Ti₂VMo₅N₄ in Pmm2, neutral molybdenum monovacancy (v_{Mo}) (site 1 of 5), 24-atom cell
functional: DFT-LDA
average DOS within approximately ±0.4 eV of the Fermi level: 0.614 states/eV per atom

Hf4Nb2C3N3 in P2/m
functional: r2SCAN meta-GGA
average DOS within approximately ±0.4 eV of the Fermi level: 0.267 states/eV per atom

Ta4RhCo in P4/mcc, Cu substituting for Co, 1 in 4
functional: MS-PBEl
average DOS within approximately ±0.4 eV of the Fermi level: 0.846 states/eV per atom

hcp ruthenium in P6₃/mmc, manganese substitutional (Mn_{Ru}), 1 in 36
functional: N12
average DOS within approximately ±0.4 eV of the Fermi level: 0.843 states/eV per atom

FeCo₂ in P4/mmm, neutral cobalt monovacancy (V_{Co}) (next to 4 Co and 4 Fe), 24-atom cell
functional: r2SCAN meta-GGA
average DOS within approximately ±0.4 eV of the Fermi level: 0.581 states/eV per atom
spin polarization ratio near the Fermi energy: -54.96 %
net spin magnetic moment per cell: 51.18 μ_B
max. atomic spin moment m_s: 3.093 μ_B

Mg₂RhAl₃ in P6₃/mmc
functional: MVS
average DOS within approximately ±0.4 eV of the Fermi level: 0.374 states/eV per atom

TiNiCu₄Al₂ in Pmmm, under +1% of biaxial strain in the (010) plane ({100} on the underlying tetragonal axes)
functional: MS-B86bl
average DOS within approximately ±0.4 eV of the Fermi level: 0.553 states/eV per atom

Ti6Pt7Al16 in Fm-3m, Pd substituting for Pt (site 1 of 2), 1 in 7
functional: TM
average DOS within approximately ±0.4 eV of the Fermi level: 0.350 states/eV per atom

Nb₂Mo₆CN₇ in P3m1, bismuth at the molybdenum position (Bi_{Mo}) (site 2 of 6), 16.7% Bi
functional: rev-vdW-DF2
average DOS within approximately ±0.4 eV of the Fermi level: 0.342 states/eV per atom

Ti₅Ta₃C₄ in R3m, scandium at the titanium position (Sc_{Ti}) (site 1 of 3), 1 in 20
functional: HSE06 hybrid DFT
average DOS within approximately ±0.4 eV of the Fermi level: 0.410 states/eV per atom

Ba₈CuGa₂ in C2/m
functional: vdW-DF3-opt2
average DOS within approximately ±0.4 eV of the Fermi level: 1.089 states/eV per atom

Nb₄MoS₁₀ in R3m, neutral sulfur monovacancy (V_{S}) (site 5 of 10), 45-atom cell
functional: HSE06+D3(BJ)
average DOS within approximately ±0.4 eV of the Fermi level: 0.433 states/eV per atom

La₅Ge₂Te in Fmmm, bismuth at the germanium position (Bi_{Ge}) (site 2 of 2), 1 in 8
functional: HSE06 hybrid DFT
average DOS within approximately ±0.4 eV of the Fermi level: 0.954 states/eV per atom

Zr2Si2TeSe in P4mm, As substituting for Si, 1 in 8
functional: r2SCAN meta-GGA
average DOS within approximately ±0.4 eV of the Fermi level: 0.233 states/eV per atom

Ba₂VO₄ in I4/mmm
functional: optPBE-vdW
average DOS within approximately ±0.4 eV of the Fermi level: 0.440 states/eV per atom
spin polarization ratio near the Fermi energy: 76.28 %
max. atomic spin moment m_s: 0.803 μ_B

BaCu in R-3m, neutral Ba vacancy, 28-atom cell
functional: WC
remark: doubtful: the average over energy may be far from the value at the Fermi level itself, and can even change the other way
average DOS within approximately ±0.4 eV of the Fermi level: 0.655 states/eV per atom

Pt₃In₄ in R3̄m, neutral indium-on-platinum antisite (In_{Pt}) (next to 6 In and 2 Pt), 28-atom cell
functional: r2SCAN meta-GGA
average DOS within approximately ±0.4 eV of the Fermi level: 0.394 states/eV per atom

W₂TiSi₂C₅ in R3m
functional: r2SCAN+D3(BJ)-ATM+SOC
average DOS within approximately ±0.4 eV of the Fermi level: 0.361 states/eV per atom

Ba₃CaAu in R3̄m, lanthanum at the calcium position (La_{Ca}), 1 in 7
functional: HSE06 hybrid DFT
average DOS within approximately ±0.4 eV of the Fermi level: 1.093 states/eV per atom

V₂Se in P4/nmm, iodine at the selenium position (I_{Se}), 1 in 8
functional: rev-vdW-DF2
average DOS within approximately ±0.4 eV of the Fermi level: 0.821 states/eV per atom

Y₂Pd₃Pt₃Si in P1
functional: optB86b-vdW
average DOS within approximately ±0.4 eV of the Fermi level: 0.311 states/eV per atom

V4MoRh5 in P4/mmm, Nb substituting for V (site 2 of 2), 25% Nb
functional: DFT-LDA
average DOS within approximately ±0.4 eV of the Fermi level: 0.941 states/eV per atom

YbRhIn5 in P4/mmm, Ca substituting for Yb, 1 in 4
functional: HSE12s
remark: doubtful
average DOS within approximately ±0.4 eV of the Fermi level: 0.333 states/eV per atom

Mn₂Co₅Ni in I4/mmm, lithium at the manganese position (Li_{Mn}), 1 in 8
functional: GGA-PBEsol
remark: doubtful: it relaxed to a cell whose proportions differ from the given one's by over 8%
average DOS within approximately ±0.4 eV of the Fermi level: 1.357 states/eV per atom
spin polarization ratio near the Fermi energy: -46.29 %
net spin magnetic moment per cell: 0.137 μ_B
max. atomic spin moment m_s: 2.453 μ_B

Zr₂CuAs₄ in P4̄m2, phosphorus at the arsenic position (P_{As}) (site 1 of 3), 1 in 16
functional: vdW-DF3-opt1
average DOS within approximately ±0.4 eV of the Fermi level: 0.273 states/eV per atom

Ti₃Ag₃S₈ in R3̄m, neutral sulfur monovacancy (V_{S}) (next to 1 Ag and 3 Ti), 28-atom cell
functional: BLYP
average DOS within approximately ±0.4 eV of the Fermi level: 0.480 states/eV per atom

Ta3Pd7Au2 in I4/mmm, W substituting for Ta (next to 12 Pd), 1 in 6
functional: HSE06 hybrid DFT
average DOS within approximately ±0.4 eV of the Fermi level: 0.412 states/eV per atom

NbPd₁₄Ag in P4/mmm, iron at the palladium position (Fe_{Pd}) (site 1 of 5), 1 in 28
functional: HSE06 hybrid DFT
average DOS within approximately ±0.4 eV of the Fermi level: 0.549 states/eV per atom
spin polarization ratio near the Fermi energy: -23.34 %
net spin magnetic moment per cell: 5.729 μ_B
max. atomic spin moment m_s: 3.913 μ_B

ZrMn2Pd9 in P4/mmm, neutral Pd vacancy (site 3 of 4), 24-atom cell
functional: r2SCAN meta-GGA
average DOS within approximately ±0.4 eV of the Fermi level: 0.617 states/eV per atom
spin polarization ratio near the Fermi energy: -3.71 %
net spin magnetic moment per cell: 17.73 μ_B
max. atomic spin moment m_s: 4.141 μ_B

Nb₃N₂ in R3̄c
functional: GGA-PBEsol
average DOS within approximately ±0.4 eV of the Fermi level: 0.448 states/eV per atom

ordered Ba₀.₂₅Ca₀.₇₅Pd₂ in P3m1, neutral calcium-on-palladium antisite (Ca_{Pd}) (site 1 of 4), 36-atom cell
functional: GGA-PBEsol
average DOS within approximately ±0.4 eV of the Fermi level: 0.408 states/eV per atom

CuGaSn3O8 in Cm, neutral O vacancy (site 6 of 6), 26-atom cell
functional: GGA-PBEsol
average DOS within approximately ±0.4 eV of the Fermi level: 0.156 states/eV per atom